LiLaGe2 (lithium lanthanum germanide) (No. 62), neutral La vacancy, 32 atoms per supercell, pure elements as reference
functional: DFT (PBEsol)
formation energy: 3.69 eV